Computed values

Cu1 P3 Pb1 Si1 (Cm) | PET-OMat-S (machine-learned potential) | lowest zone-center optical phonon frequency (negative if imaginary): 48.40 cm⁻¹
C$_{14}$N$_{2}$H$_{6}$SeS (P1) | PBEsol+D3(BJ) (remark: doubtful) | hole effective mass (harmonic mean over directions): 0.551 m₀
C$_{18}$H$_{14}$O$_{2}$S$_{2}$ (P-1), at 4 GPa | r2SCAN+D3(BJ) (remark: without LO-TO splitting) | maximum zone-center phonon frequency (no LO-TO splitting): 3240 cm⁻¹
Pb3 S2 Sn3 Te4 (P4mm) | PET-OMat-S (machine-learned potential) (remark: without LO-TO splitting) | maximum zone-center phonon frequency (no LO-TO splitting): 196 cm⁻¹
AgCuHgGeS4 (I-4), -2% uniaxial strain along [100] | DFT-HSE06 | unit-cell parameter c: 11.10 Å | calculated density: 5.514 g cm⁻³ | average nearest-neighbor distance ⟨d$_{NN}$⟩: 2.326 Å | shortest S–neighbor distance in the first coordination shell: 2.233 Å | d$_{max}$ from S to its first coordination shell: 2.578 Å | mean transverse normal strain: 0.812 %
Cu7Ag2 (P-31m) | EAM (force field) | c$_{44}$: 19.10 GPa | Poisson's ratio (Hill): 0.423 | polycrystalline longitudinal elastic wave velocity v$_{l}$: 3.840 km s⁻¹ | polycrystalline transverse sound velocity: 1.405 km s⁻¹ | elastic Debye temperature θ$_{D}$: 200.2 K
Ge1 Li1 Pd1 Sc1 (P4/nmm) | DFT-PBEsol | computed band gap: 0.00 eV
C$_{22}$H$_{24}$S$_{2}$ (P-1), at 3 GPa | SCC-DFTB+LJ (tight binding) | computed band gap: 2.73 eV